Simulation summary

| formula | space group | system | theory | remark | highest Γ-point phonon frequency [cm⁻¹] |
|---|---|---|---|---|---|
| SnZr2S5Se | P3m1 | at 1 GPa | rVV10 | without LO-TO splitting | 335 |